DFT results

GaInNi4La3 (space group Cm) was studied in SOGGA (remark: doubtful: it includes the strain energy of another functional's geometry), where its mixing enthalpy with respect to C2/m La3Ni4Ga2 and C2/m La3Ni4In2 equals 1.625 meV/atom.